First-principles data

Task: estimate the PBEsol ΔSCF on r²SCAN+rVV10 geometries result for a surface N atom (bonded to 2 Si, and to Hf of the adsorbate; 1.5 Å below the adsorbate-free surface's top heavy atom) beside the adsorbed product of the step Hf-N-H* + SiH2Cl2 → Hf-N-SiH2Cl* + HCl (earlier: HfCl4 binds at N-H and loses Cl as HCl, then NH3 replaces the grafted group's Cl with NH2, releasing HCl (three times)) on β-Si3N4(0001) with 6.0 NH2 and 6.0 NH per nm² (coverage 0.67 per nm²) (remark: its lab check passed, but had no case like this; the product may have lower forms).
Answer: BE(N 1s) relative to E_vac of the surface prior to adsorption (single-line experimental calibration) 399.85 eV and N 1s binding energy shift relative to the substrate peak -0.71 eV